Computed values

Task: estimate the r2SCAN+rVV10 result for a Ru atom (bonded to 4 W of the surface) of reacted RuO4 (split into Ru (on W) and 4 × O (on W)) on uncovered (110) face of tungsten (surface coverage 0.88 nm⁻²) (remark: other products may be lower).
Answer: shortest adsorbate–surface Ru–W distance 2.34 Å, d_max(Ru–W_surf) 2.85 Å and z − z(top heavy atom of the adsorbate-free surface) 1.8 Å